When cobalt at the silicon position in sinoite (disilicon dinitride oxide) (net spin 4 μB at charge -1 and 3 μB at charge -2) is calculated with HISS (remark: such values missed their lab check), the vertical PL energy, conduction band electron captured by the defect at q = -1 is 2.85 eV, the vertical photoionization energy for electron emission from charge state -2 is 4.51 eV, the vertical transition energy for radiative hole capture, initial charge state -2 is 2.92 eV and the vertical excitation energy from the VBM to the defect level, initial charge state -1 is 4.58 eV.
We ran r2SCAN meta-GGA on a fluorine–sulfur defect pair (F_i–S_Ge) in germanium (at the measured lattice, charge -1) and found that its mean QTAIM charge q(Ge) of 2 atoms 4.2 Å from the centre of the defect is 0.03 e, its mean QTAIM charge q(Ge) of 2 atoms 4.4 Å from the centre of the defect is 0.03 e, its net Bader charge of one germanium atom located 4.5 Å from the centre of the defect is -0.05 e and its net Bader charge of one germanium atom located 4.9 Å from the centre of the defect is 0.02 e.
We ran ωB97M-V//r²SCAN+rVV10 on the ligand transfer F* + NbCl5 → Cl* + NbFCl4, which hands Cl to a top Al atom (originally bonded to 6 F) on (01-12) surface of α-AlF3 at its hexacoordinate site (1.92 nm² cell) (remark: r2SCAN+rVV10 missed its lab check on barriers; a higher saddle may lie on the way; a lower path may exist; a more strongly bound state lies off this path) and found that its overall activation energy with desorption included, taken as the largest climb from any state to a later one is 1.85 eV.
We ran r²SCAN on r²SCAN+rVV10 geometries on an F atom (in F2Si; bonded to Si; one of 2 alike) of reacted SiF2 (turned into CH3F2Si (with CH3 from the slab, on Si)) on (101)-oriented α-cristobalite SiO2 with surface concentrations of 2.4 × 10¹⁴ OSi(CH3)3/cm² and 2.4 × 10¹⁴ OH/cm² (coverage 0.61 per nm²) (remark: one of several forms of this termination; other products may be lower) and found that its Bader atomic charge q(F) in the electronic ground state is -0.85 e, its Bader atomic charge q(F) in the core-hole final state, hole charge counted is -0.02 e, its ΔN_Bader of the adsorbate (core-hole state minus ground state, overestimates charge transfer) is 0.47 and its peak-to-peak variation of the initial-state fluorine 1s shift among like atoms is 0.21 eV.
We ran HISS on a Ge dangling bond with mixed back-bonding (two Si, one Ge) near SiO2-covered relaxed Si0.75Ge0.25(001) (0.9 Å into the Si0.75Ge0.25 from interface 1, total charge 0, reaction: Ge• + HCl → Ge-Cl + H) (remark: one path at one site in one model; the released atom ends up bonded, not free; an end point may not be fully relaxed; the path dips below its start; not checked against measurements) and found that its initial-state energy, EIS, with the lone neutral dangling bond and HCl in the gas phase as the energy zero is 1.04 eV.
When lanthanum diffusing by the vacancy mechanism in columbium (Im-3m) (on Nb's site, paired with a vacancy of Nb) is calculated with RPBE on r²SCAN geometries (remark: not checked against measurements), the migration barrier in all three dimensions is 1.38 eV, the peak energy of the highest impurity–vacancy exchange step, measured from the most strongly bound impurity–vacancy pair is 1.38 eV and the impurity–vacancy binding energy (positive if attractive) is 1.28 eV.
When a regular La-O bond near the interface of amorphous La2O3 on amorphous SiO2 (0.1 Å into the amorphous SiO2 from interface 1, total charge 0, reaction: La-O + H2O → La-OH + H-O) is calculated with r2SCAN meta-GGA (remark: one path at one site in one model; the bonds that change differ from those named; an end point may not be fully relaxed; only H's modes are counted, with one too many at the saddle; not checked against measurements), the ZPE correction to the forward barrier (H) is -0.015 eV, the ZPE correction to the forward barrier (D) is -0.011 eV, the zero-point energy correction to the reverse barrier for hydrogen is -0.008 eV, the zero-point energy correction to the reverse barrier for deuterium is -0.006 eV, the ΔE_ZPE (reaction, H) is -0.007 eV and the change in reaction energy due to zero-point energy, deuterated is -0.005 eV.
We ran rev-vdW-DF2 on interstitial O at the coincidence interface of Pnma NiSi(010) with two sheets of graphene (one solute atom per 1.13 nm², matched at 4:21 surface cells, rotated by 12.6°, graphene strained by 2.4% and 1%) (remark: not checked against measurements; an idealized interface, with no sites tried inside the graphene) and found that its segregation energy from its most stable form, which pushes one Ni off its site into an interstice, in bulk NiSi (negative if bound) (most stable site) is -3.28 eV.